Computed values

When Hf<sub>2</sub>CSe [P6<sub>3</sub>/mmc, #194] is calculated with DFT-HSE06, the density of states within about 0.2 eV of the Fermi level is 0.158 states/eV per atom.
We ran DFT-r2SCAN on Te-site P (P<sub>Te</sub>) in MgHgSeTe [Pmm2, #25] (1 out of 8) and found that its lattice constant a is 4.437 Å, its lattice constant b is 4.405 Å, its lattice constant c is 6.231 Å, its mean distance from the doped site to its 4 nearest neighbours is 2.477 Å and its change in volume per atom is -2.048 %.
We ran DFT-r2SCAN on Ca<sub>8</sub>PdAu<sub>5</sub>Zn<sub>2</sub> [Fmm2, #42] and found that its mean distance from Pd to its 2 nearest neighbours is 2.797 Å.
When Li-site Pt (Pt<sub>Li</sub>) in Na<sub>2</sub>Li<sub>2</sub>RuO<sub>4</sub> [C2/m, #12] (1 out of 6) is calculated with DFT-PBEsol (remark: not the ground state), the net spin moment of the cell is 6.994 μB and the largest spin moment on one atom is 1.260 μB.